Simulation summary

PBE+U run on Eu4SrO5 (europium strontium oxide) (I4/m) finished: cell parameter a = 8.189 Å, c = 5.179 Å
DFT-PBE run on ScAg2 (I4/mmm), +0.5% uniaxial strain along [110] finished: volume per atom = 19 Å³ per atom
DFT (r2SCAN) run on ordered PtS0.5Se1.5 (P2/m) (remark: doubtful: the average over energy may be far from the value at the Fermi level itself, and can even change the other way) finished: density of electronic states g(E) within roughly 0.4 eV on either side of the Fermi level = 0.180 states/eV per atom
DFT-PBE run on Ga (I-43d), -3% uniaxial deformation along [110] finished: density of electronic states g(E) within roughly 0.2 eV on either side of the Fermi level = 0.411 states/eV per atom, uniaxial stress (tension positive) = -0.851 GPa